Computed values

CdPb3Zn4Se8 (space group P3m1) by vdW-DF3-opt1 (remark: doubtful: it includes the strain energy of another functional's geometry) → energy of formation -0.50 eV per atom
rhombohedral Ag3NbS3Se (space group R3m) by HSE → energy of formation -0.58 eV per atom